crystal & system & method & remark & average length of the stretching bonds [Å] & interatomic force constant along the bond axis, from the Cartesian Hessian [eV/Å²] & band composition (share of the assigned motion) [%] \\
\hline
a-SiO2 (4.1 OH/nm²) & band of the Si-O stretch of O bonded to Hf and Si (mixed with the antisymmetric Hf-O stretch of O bonded to Hf and Si; Si-O stretch of OH bonded to Si; the lower in wavenumber of 2 such; one mode per cell) at the reacting site after the step O-H* + O-HfI3* → (O)2HfI2* + HI (earlier: HfI4 binds at O-H and loses I as HI), 1.5 nm² cell & r²SCAN+rVV10 & one small patch, and a learned potential made the glass; the product may have lower forms & 1.616 & 24.4 & 51 \\